DFT results

When V$_{2}$GeC MAX phase is calculated with r2SCAN meta-GGA, the dimensionless electron–phonon coupling (EPC) strength λ is 0.49, the percentage of the electron-phonon coupling constant λ from the three lowest branches is 16 %, the superconducting T$_{c}$ is 2.0 K, the anisotropic superconducting transition temperature is 3.1 K, the McMillan superconducting critical temperature is 2.4 K and the superconducting transition temperature from the Allen–Dynes formula is 2.4 K. We ran r2SCAN meta-GGA on Nb2Ni in I4/mcm and found that its dimensionless electron–phonon coupling (EPC) strength λ is 0.76, its percentage of the electron-phonon coupling constant λ from the three lowest branches is 30 %, its superconducting T$_{c}$ is 6.2 K, its anisotropic superconducting transition temperature is 6.7 K, its McMillan superconducting critical temperature is 6.5 K and its superconducting transition temperature from the Allen–Dynes formula is 6.8 K. When CuInSn in F$\bar{4}$3m is calculated with PBEsol + spin-orbit coupling, the dimensionless electron–phonon coupling (EPC) strength λ is 0.39, the percentage of the electron-phonon coupling constant λ from the three lowest branches is 44 %, the superconducting T$_{c}$ is 0.16 K, the anisotropic superconducting transition temperature is 0.18 K, the McMillan superconducting critical temperature is 0.19 K and the superconducting transition temperature from the Allen–Dynes formula is 0.19 K. We ran r2SCAN meta-GGA on BaMg$_{2}$GaSi in I4mm and found that its dimensionless electron–phonon coupling (EPC) strength λ is 0.26, its percentage of the electron-phonon coupling constant λ from the three lowest branches is 30 %, its superconducting T$_{c}$ is 0.00 K, its anisotropic superconducting transition temperature is 0.00 K, its γ (with electron-phonon mass enhancement) is 4.5 mJ/(K² mol of formula units) and its D(E$_{F}$) including both spins is 0.31 per eV per atom.